Calculated properties

| formula | case | method | remark | ΔG of reaction (25 °C) [kJ/mol] |
|---|---|---|---|---|
| the aqueous reaction SiF3(NHSiH3) + H2O → SiH3(NH2) + SiF3(OH) | undissociated molecules at 1 mol/L in pure water, no explicit solvent | DLPNO-CCSD(T)/CBS//B3LYP-D4 plus ωB97M-V/SMD solvation | checked against only a few measurements | -30.7 |
| formation of SiH₃(NH₂) and SiF₂(OH)₂ from HF and SiF(OH)₂(NHSiH₃) in aqueous solution | pure water as a continuum only, non-dissociated solutes at 1 mol/L | r2SCAN-D4/SMD//B3LYP-D4 | checked against only a few measurements; the continuum hydrates HF too weakly | -70.2 |